* Cu [Fm-3m], pair of carbon and hydrogen interstitials, 108-atom host supercell: RPBE on rescaled r2SCAN geometries (remark: not checked against measurements) binding energy (most stable structure identified, positive for attraction and negative for repulsion) 0.010 eV